amorphous SiOCN (hydrogen content 11 at.%, cell composition Si40O40N18C10H14), one Ar atom, migration bottleneck in a single cell, within a ring of 11 Si, 2 C, 2 N and 7 O, nearest atom of the unperturbed glass 2.28 Å from the center, Ar–H the shortest contact at 2.42 Å by r²SCAN+rVV10 (remark: not checked against measurements; the glass is a bond-switching model) -> permeation barrier (highest point on the lowest-barrier path through the glass, relative to the free gas) 0.28 eV, activation energy for diffusion, from the most stable site to the top of the easiest path through the glass 0.55 eV, zero-point vibrational energy correction to the permeation barrier height 0.02 eV
porous organosilicate glass (SiCOH) with two methyl groups to three Si (modelled as Si27C18O45H54), one CO molecule, at one cell's bottleneck, centred 2.93 Å from the nearest atom of the undisturbed glass, closest contact C to H 2.85 Å by PBE0-D3(BJ) on r²SCAN+rVV10 geometries (remark: not checked against measurements; the glass is a bond-switching model; what the saddle joins is unconfirmed; a lower path may be missing; the top is approximate, as no saddle converged) -> permeation barrier (highest point on the lowest-barrier path through the glass, relative to the free gas) -0.15 eV, activation energy for diffusion, from the most stable site to the top of the easiest path through the glass 0.10 eV
borophosphosilicate glass with three B and two P to 14 Si (modelled as Si28B6P4O75), one NO molecule, at one cell's bottleneck, in a ring of 5 Si, 1 B, 1 P and 7 O atoms, centred 2.21 Å from the nearest atom of the undisturbed glass, closest contact N to B 2.52 Å by rev-vdW-DF2 on r²SCAN+rVV10 geometries (remark: not checked against measurements; the glass is a bond-switching model; the search can miss sites where the gas takes an electron or reacts) -> permeation barrier (highest point on the lowest-barrier path through the glass, relative to the free gas) 0.52 eV, activation energy for diffusion, from the most stable site to the top of the easiest path through the glass 0.81 eV
amorphous hydrogenated silicon carbonitride (a-SiCN:H) containing 21 at.% hydrogen (Si46N32C26H28 model), one NH3 molecule, one cell's permeation bottleneck, inside a 7 Si/5 C/2 N ring, center 1.05 Å from the nearest original glass atom position, tightest contact 1.61 Å from H to H by r²SCAN+rVV10 (remark: not checked against measurements; the glass is a bond-switching model; for the intact gas, which may also react with the glass; one of the path's saddles is unconfirmed, so the barrier may be too low; a lower path may be missing) -> permeation barrier (highest point on the lowest-barrier path through the glass, relative to the free gas) 2.52 eV, activation energy for diffusion, from the most stable site to the top of the easiest path through the glass 3.19 eV, zero-point vibrational energy correction to the permeation barrier height 0.15 eV
organosilicate glass (SiCOH) with one methyl group to three Si (modelled as Si30C10O55H30), one He atom, at one cell's bottleneck, in a ring of 13 Si and 13 O atoms, centred 1.6 Å from the nearest atom of the undisturbed glass, closest contact He to H 2.15 Å by rev-vdW-DF2 on r²SCAN+rVV10 geometries (remark: not checked against measurements; the glass is a bond-switching model) -> permeation barrier (highest point on the lowest-barrier path through the glass, relative to the free gas) 0.19 eV, activation energy for diffusion, from the most stable site to the top of the easiest path through the glass 0.24 eV
OSG (SiCOH) with one methyl group per Si atom (modeled as Si22C22O33H66), one NH3 molecule by r²SCAN on r²SCAN+rVV10 geometries (remark: not checked against measurements; the glass is a bond-switching model; in some cells what the saddle joins is unconfirmed, or the barrier is only a lower bound for its path, or a lower path may be missing, or one of the path's saddles is unconfirmed, so the barrier may be too low, or the top is approximate, as no saddle converged, or the gas only turns or shifts at the saddle) -> median activation energy of permeability for 5 model cells (peak of the lowest-barrier path across the glass, gas-phase reference) 0.16 eV, migration barrier from the lowest-energy site to the highest saddle point on the most favorable path through the glass, median across 5 simulation cells 0.38 eV
fluorosilicate glass (SiOF) with 7 atomic percent fluorine (model composition Si36F8O68), one Cl2 molecule, at one supercell's bottleneck, ringed by 11 Si and 11 O atoms and centred 2.14 Å from the nearest atom of the empty host, with a closest Cl–O contact of 2.73 Å by r²SCAN+rVV10 (remark: not checked against measurements; the glass is a bond-switching model) -> permeation barrier (highest point on the lowest-barrier path through the glass, relative to the free gas) 1.36 eV, activation energy for diffusion, from the most stable site to the top of the easiest path through the glass 1.89 eV, zero-point vibrational energy correction to the permeation barrier height 0.04 eV
SiO2 (amorphous, Si:OH = 6:1, model formula Si36O75H6), one Ne atom, at the migration bottleneck of one model cell, inside a ring containing 13 Si and 13 O, centre 1.86 Å from the nearest atom of the guest-free glass, minimum guest–host distance 2.26 Å (Ne–H) by r²SCAN on r²SCAN+rVV10 geometries (remark: not checked against measurements; the glass is a bond-switching model; the top is approximate, as no saddle converged) -> permeation barrier (highest point on the lowest-barrier path through the glass, relative to the free gas) 0.40 eV, activation energy for diffusion, from the most stable site to the top of the easiest path through the glass 0.48 eV